When Sc3Mo8N16 [P63/mmc] is calculated with r2SCAN, the B_0 is 293 GPa.